First-principles data

With r2SCAN+rVV10, we obtain for trigonal Ta$_{2}$C (0001) on top of cubic ZnS (100), fit 2 a shortest nearest-neighbour distance across the interface of 2.43 Å and an interface dipole Δ of 1.26 eV.
With r2SCAN+rVV10, we obtain for cubic Ir (111) on top of hexagonal InN (0001)A a shortest nearest-neighbour distance across the interface of 1.95 Å and an interface dipole Δ of 0.707 eV.
Calculations on tetragonal MoSi$_{2}$ (001) on top of orthorhombic P$_{2}$O$_{5}$ (100) with r2SCAN+rVV10 yield a shortest nearest-neighbour distance across the interface of 2.71 Å and an interface dipole Δ of 0.201 eV.
With r2SCAN+rVV10, we obtain for hexagonal Co (0001) on top of t-ZrO$_{2}$ (101) a shortest nearest-neighbour distance across the interface of 2.04 Å and an interface dipole Δ of 0.556 eV.
With r2SCAN+rVV10, we obtain for body-centered cubic Na (110) on top of tetragonal RuIn$_{3}$ (101) a shortest nearest-neighbour distance across the interface of 3.04 Å and an interface dipole Δ of -1.44 eV.
Calculations on I41md TaP(001) on Cmcm SnSe(010) with r2SCAN+rVV10 yield a shortest nearest-neighbour distance across the interface of 2.68 Å and an interface dipole Δ of 0.902 eV.
Calculations on tetragonal SrNb$_{4}$O$_{6}$ (001) on top of B1 MgO (100) with r2SCAN+rVV10 yield a shortest nearest-neighbour distance across the interface of 2.17 Å and an interface dipole Δ of 0.206 eV.
Calculations on anti-ThCr2Si2-type Gd$_{2}$BiO$_{2}$ (001) on top of tetragonal Cu$_{2}$HgSiTe$_{4}$ (001) with r2SCAN+rVV10 yield a shortest nearest-neighbour distance across the interface of 3.18 Å and an interface dipole Δ of -0.523 eV.
Calculations on trigonal TiTe$_{2}$ (0001) on top of rhombohedral CaCN$_{2}$ (01$\bar{1}$2) with r2SCAN+rVV10 yield a shortest nearest-neighbour distance across the interface of 3.25 Å and an interface dipole Δ of 0.316 eV.
With r2SCAN+rVV10, we obtain for 3C-Ag (100) on top of monoclinic Y$_{2}$Si$_{2}$O$_{7}$ (110) a shortest nearest-neighbour distance across the interface of 2.37 Å and an interface dipole Δ of 0.566 eV.
With r2SCAN+rVV10, we obtain for C2/c SrAl4O7(110) on Fd-3m Si(100) a shortest nearest-neighbour distance across the interface of 1.71 Å and an interface dipole Δ of -1.95 eV.
Calculations on body-centered cubic Li (110) on top of cubic ZnTe (110) with r2SCAN+rVV10 yield a shortest nearest-neighbour distance across the interface of 2.57 Å and an interface dipole Δ of -0.938 eV.